| Formula | Case | Theory | Remark | Eth (thermochemical, 0 K) [eV] |
|---|---|---|---|---|
| OH⁻ formation from WO₂(OH)₂ by gas-phase DEA with loss of neutral WO₂(OH) | - | B2GP-PLYP-D3(BJ)//ωB97X-D3(BJ) | not checked against measurements | 3.44 |
| electron-attachment-induced fragmentation of vapor-phase AsOI into AsO⁻ and neutral I | - | ωB97M-V//ωB97X-D3(BJ) | not checked against measurements | 0.77 |
| the gas-phase dissociative ionization e⁻ + Se(NEtMe)(OH) → Se(NEtMe) + OH⁺ + 2 e⁻ | - | ωB97M-V//ωB97X-D3(BJ) | not checked against measurements | 15.55 |
| gas-phase dissociative electron attachment e⁻ + Ni(EtCp)F → Ni(EtCp) + F⁻ | - | r²SCAN-D4//ωB97X-D3(BJ) | not checked against measurements | 2.31 |
| electron-induced dipolar dissociation of gaseous AlClBr into Br⁻ and AlCl⁺ | - | B2GP-PLYP-D3(BJ)//ωB97X-D3(BJ) | not checked against measurements | 8.24 |
| the gas-phase dissociative electron attachment e⁻ + InH2Et → InH2 + C2H5⁻ | - | ωB97M-V//ωB97X-D3(BJ) | not checked against measurements | 2.75 |
| gas-phase dissociative electron attachment e⁻ + BCl3(NCMe) → BCl3⁻ + MeCN | NCMe: acetonitrile | r²SCAN-D4//ωB97X-D3(BJ) | not checked against measurements | -0.31 |
| gas-phase dissociative electron attachment e⁻ + S(OH)(OiPr) → S(OH)⁻ + OiPr | - | ωB97M-V//ωB97X-D3(BJ) | not checked against measurements | 1.24 |
| the gas-phase ion-pair formation e⁻ + SiF2ClBr → SiFClBr⁺ + F⁻ + e⁻ | - | CCSD(T)//ωB97X-D3(BJ) | not checked against measurements | 11.41 |
| gas-phase dissociative electron attachment e⁻ + Ti(vinyl)(OMe)3 → Ti(vinyl)(OMe)2⁻ + OCH3 | - | ωB97M-V//ωB97X-D3(BJ) | not checked against measurements; a ground state's spin is unsure | 3.72 |
| gas-phase electron-impact dissociative ionization WO(NH₂) + e⁻ → NH₂⁺ + WO + 2e⁻ | - | ωB97M-V//ωB97X-D3(BJ) | not checked against measurements; a ground state's spin is unsure | 14.95 |
| gas-phase DEA channel RhF₂(OH) + e⁻ → RhF₂⁻ + OH | - | B2GP-PLYP-D3(BJ)//ωB97X-D3(BJ) | not checked against measurements | -0.63 |
| gas-phase dissociative ionization e⁻ + AlMe2I → AlMe2⁺ + I + 2 e⁻ | - | PBE0-D3(BJ)//ωB97X-D3(BJ) | not checked against measurements | 9.91 |
| O₂CH⁻ formation via Ca atom loss upon electron attachment to gas-phase Ca(O₂CH) | - | PBE0-D3(BJ)//ωB97X-D3(BJ) | not checked against measurements | 1.33 |
| the gas-phase dissociative electron attachment e⁻ + CH2FCH2 → CH2F + CH2⁻ | parent molecule: 2-fluoroethyl radical | r²SCAN-D4//ωB97X-D3(BJ) | not checked against measurements | 3.54 |
| the gas-phase dissociative ionization e⁻ + tBu → Me2C=CH2 + H⁺ + 2 e⁻ | parent molecule: tert-butyl radical | PBE0-D3(BJ)//ωB97X-D3(BJ) | not checked against measurements | 15.29 |